According to MEAM (force field), the (001) surface of CoCu2 [I4/mmm] (22.0 Å film) has a surface energy of 1.39 J/m2.

According to r2SCAN meta-GGA, ZnCd3Ge2Si2O12 [P1] has a density of 6.916 g/cm³, a mean distance to the nearest neighbour of 1.894 Å, a lattice constant a of 5.097 Å, a lattice constant b of 5.132 Å, a lattice constant c of 7.307 Å and a mean distance from Zn to its 4 nearest neighbours of 2.104 Å.

At the DFT (PBEsol) level, the (101̄0) face of hexagonal GaNiTi [P6̄2m] (t_film = 11.6 Å) shows a density of states within about 0.2 eV of the Fermi level of 0.870 states/eV per atom.

At the PET-OMat-S (machine-learned potential) level, monoclinic CoFeSi₂ [P2₁] shows a volume of 10.9 Å³/atom.